Simulation summary

At the HSE06 hybrid DFT level, PbAs2O6 in P-31m, no. 162 shows a computed least direct gap of 4.24 eV and a computed band gap with spin-orbit coupling of 3.67 eV.
At the r2SCAN meta-GGA level, interstitial P in Ni5Pt7 in C2/m shows a binding energy of one added P atom of -0.08 eV, a volume that one added P atom takes up of 14.3 Å³ and a change of the cell's net moment with one P atom added of -2.92 μB.
At the r2SCAN+rVV10 level, YCuTe2 in C2/m, no. 12 shows a shear modulus of 23 GPa and a Young's modulus of 59 GPa.
At the the study of adsorption in HSE06 (starting from r2SCAN's structures) level, a (101)-oriented surface of LaCu3 in Pnma, no. 62 shows an adsorption energy of H by HSE06 of -0.481 eV.
At the r2SCAN+rVV10 level, Ag8Cd3Ge4TaTe12Se4 in Cm, no. 8 shows a formation energy of -0.16 eV/atom.
According to HSE06 hybrid DFT, Sr2(O2)F2 in C2/m, no. 12 has a computed band gap of 5.47 eV.
According to HSE06 hybrid DFT, Zn4Si2O7(OH)2·H2O in Imm2, no. 44 has a computed band gap of 5.26 eV.
At the r2SCAN meta-GGA level, Co3Pt5 in Cmmm shows an elongation of the equilibrium shape of 1.013, a flatness of the equilibrium shape of 1, a mean surface energy of the equilibrium shape of 1.83 J/m², a formation energy of a 5 nm particle of 0.077 eV per atom and a sphericity of the equilibrium shape of 0.91.